DFT results

| crystal | space group | system | theory | total energy minus that of the Pmm2 configuration in which 60% of pairs are unlike [meV per atom] |
|---|---|---|---|---|
| AlGaInN₃ | Pmm2, No. 25 | Pmm2 atomic arrangement with 20% mixed pairs | r²SCAN | 4.334 |